{"compound": "tetragonal RhNiCu intermetallic", "space_group": "I4mm", "method": "SevenNet-0 (machine-learned potential)", "C44 [GPa]": 103.6, "ν_H": 0.360, "longitudinal sound speed in the polycrystalline material [km/s]": 5.585, "speed of sound (shear waves, polycrystal) [km/s]": 2.610, "Debye temperature (elastic) [K]": 377.6}
{"compound": "hexagonal W5Mo2N7 (tungsten molybdenum nitride)", "space_group": "P-6m2", "system": "pressure: 6 GPa", "method": "r2SCAN meta-GGA", "a [angstrom]": 2.846, "c [angstrom]": 20.13, "crystal density [g/cm^3]": 14.22, "mean nearest-neighbor separation [angstrom]": 2.163, "minimum distance from Mo to its nearest neighbors [angstrom]": 2.223, "maximum first-shell bond length around molybdenum [angstrom]": 2.232}
{"compound": "orthorhombic BiTaN2Cl2", "space_group": "Cmmm", "method": "SevenNet-l3i5 (machine-learned potential)", "remark": "without LO-TO splitting", "ω_max(Γ) [1/cm]": 789}
{"compound": "orthorhombic LaAu intermetallic", "space_group": "Cmcm", "system": "[100], [001] shear strain component = +2.25%", "method": "DFT (PBEsol)", "average DOS within approximately ±0.2 eV of the Fermi level [states/eV per atom]": 0.727, "average Fermi velocity [10⁵ m/s]": 4.352, "energy difference ΔE with respect to the unstrained lattice [meV/atom]": 1.131, "stress in shear [GPa]": 0.638}
{"compound": "orthorhombic Li2S3 (lithium sulfide)", "space_group": "Cmc2_1", "method": "DFT (PBEsol)", "speed of sound (shear waves, polycrystal) [km/s]": 2.639, "Debye temperature (elastic) [K]": 334.0}
{"compound": "monoclinic GeSi2O6", "space_group": "C2", "system": "biaxially strained by +1.5% in the (100) plane", "method": "DFT (PBE)", "average electron effective mass [mₑ]": 0.55}
{"compound": "ordered Hf0.5Zr0.5S2", "system": "two-dimensional (2D) nanosheet, +1.5% in-plane biaxial strain", "method": "PW91", "VBM depth below vacuum [eV]": 6.59}
{"compound": "MnCoSeTe", "system": "two-dimensional (2D) nanosheet", "method": "DFT (PBE)", "remark": "doubtful", "mean nearest-neighbor separation [angstrom]": 2.429, "vertical distance between the top and bottom atoms [angstrom]": 3.135, "a [angstrom]": 3.785, "length of lattice vector b [angstrom]": 3.871, "average distance from the Mn site to its 8 nearest neighbors [angstrom]": 2.593}